Calculated properties

| compound | functional | remark | result |
|---|---|---|---|
| P-4m2 HgCdTe$_2$(112) [zincblende (110)]/Fd-3m Si(110) junction, lattice match 2 | r2SCAN+rVV10 | - | ideal work of separation 1.40 J/m²; shortest film–substrate distance 2.42 Å; dipole-induced potential shift at the interface -0.748 eV |
| P63/mmc WB2(0001) on R-3m SrSn2As2(0001) | r2SCAN+rVV10 | - | ideal work of separation 1.80 J/m²; shortest film–substrate distance 2.69 Å; interfacial contact potential 1.12 eV |
| P6$_3$mc GaN(11-20)/R-3c Ga$_2$O$_3$(01-12) junction | r2SCAN+rVV10 | - | ideal work of separation 3.05 J/m²; shortest film–substrate distance 1.91 Å; dipole-induced potential shift at the interface -0.0561 eV |
| Im-3m Nb(110)/I-42m Cu$_2$CdGeTe$_4$(001) junction | r2SCAN+rVV10 | this method failed a lab check: work of separation | ideal work of separation 2.41 J/m² |
| Fm-3m LuS(100)/P-4m2 Ga$_2$AsP(001) [zincblende (100)] junction, lattice match 2 | r2SCAN+rVV10 | this method failed a lab check: work of separation | ideal work of separation 1.58 J/m² |
| R-3c AlF$_3$(10-14)/P4$_2$/mnm SnO$_2$(110) junction, lattice match 3 | r2SCAN+rVV10 | - | ideal work of separation 1.70 J/m²; shortest film–substrate distance 1.84 Å; dipole-induced potential shift at the interface 1.84 eV |
| In(101) bonded to LiYF$_4$(101) (scheelite structure) | r2SCAN+rVV10 | this method failed a lab check: a work of adhesion's change between two substrates | ideal work of separation 0.290 J/m²; W$_{adh}$ (upper limit 2 × metal surface energy) 0.294 J/m²; wetting angle θ 116 deg |
| P2$_1$/c MoO$_2$(010)/Fddd TiSi$_2$(010) junction | r2SCAN+rVV10 | - | ideal work of separation 2.24 J/m²; shortest film–substrate distance 1.73 Å; interfacial contact potential 1.77 eV |